DFT results

At the r²SCAN+rVV10 level, the (110) surface of ZrRhAs in F-43m (10.7 Å film) (remark: doubtful: it includes the strain energy of another functional's geometry) shows a surface energy γ of 2.0 J/m2. According to DFT (PBEsol), a (11-20)-oriented surface of Au6SrGe in R-3m, no. 166 (17.1 Å thick layer) has a surface energy γ of 0.9 J/m2.